Computed values

Within r2SCAN+rVV10, Mn1 Sb4 [P2_1/c] is found to have a net spin moment of 0.00 Bohr magnetons per atom.
Within DFT (r2SCAN), Bi1 O3 Ra1 [Imma] is found to have a net spin moment of 0.00 Bohr magnetons per atom.
As3 Ce1 Ni1 Pd4 [Cmcm] was studied in DFT (r2SCAN), where its net spin moment equals 0.00 Bohr magnetons per atom.
K4HfS4 [P-421c] was studied in r2SCAN+rVV10, where its net spin moment equals 0.00 Bohr magnetons per atom.
Within DFT (r2SCAN), Al1 Co1 Ni1 [P-3m1] is found to have a net spin moment of 0.00 Bohr magnetons per atom.
F6 Fe1 Li1 Ni1 [C2/m] was studied in DFT (PBE), where its net spin moment equals 0.33 Bohr magnetons per atom.
Al3 Hf2 Li1 [R-3m] was studied in DFT (r2SCAN), where its net spin moment equals 0.00 Bohr magnetons per atom.
Ba3 Mn5 O8 [P1] was studied in r2SCAN+U, where its net spin moment equals 0.31 Bohr magnetons per atom.
Within DFT (r2SCAN), B3 Cr5 [I4/mcm] is found to have a net spin moment of 0.00 Bohr magnetons per atom.
Within DFT (r2SCAN), Ir3 Sc3 Ti2 [P6_3/mcm] is found to have a net spin moment of 0.09 Bohr magnetons per atom.
Ag3PO4 [Cm] was studied in DFT (r2SCAN), where its net spin moment equals 0.00 Bohr magnetons per atom.
CaFe2S4 [C2/c] was studied in DFT (r2SCAN), where its net spin moment equals 0.00 Bohr magnetons per atom.
Hg1 Li4 O3 [P-1] was studied in DFT (r2SCAN), where its net spin moment equals 0.00 Bohr magnetons per atom.
S3 Tl1 U1 [Pnma] was studied in r2SCAN+rVV10, where its net spin moment equals 0.00 Bohr magnetons per atom.
Within DFT (r2SCAN), Be1 Ca2 Cr1 N4 [I-4] is found to have a net spin moment of 0.00 Bohr magnetons per atom.
Within DFT (PBE), Ge1 Li1 Lu1 Pt1 [F-43m] is found to have a net spin moment of 0.00 Bohr magnetons per atom.
Within r2SCAN+U, NaCrTi2O6 [Cmmm] is found to have a net spin moment of 0.00 Bohr magnetons per atom.
Within DFT (PBE), Co3 Fe6 Ti1 [P4/mmm] is found to have a net spin moment of 1.91 Bohr magnetons per atom.
Within r2SCAN+U, Cl2 F4 Mn1 Rb2 [I4/mmm] is found to have a net spin moment of 0.00 Bohr magnetons per atom.
H4 K2 Na2 Pd1 [I4/mmm] was studied in r2SCAN+rVV10, where its net spin moment equals 0.00 Bohr magnetons per atom.
Within DFT (r2SCAN), Al1 Au2 Lu1 [Fm-3m] is found to have a net spin moment of 0.00 Bohr magnetons per atom.
F7 K1 V2 [I4/mmm] was studied in r2SCAN+U, where its net spin moment equals 0.00 Bohr magnetons per atom.
Within DFT (r2SCAN), ScV6Ge4Sb2 [P6/mmm] is found to have a net spin moment of 0.05 Bohr magnetons per atom.
Au1 Cl6 Cu1 K2 [P2_1] was studied in r2SCAN+rVV10, where its net spin moment equals 0.00 Bohr magnetons per atom.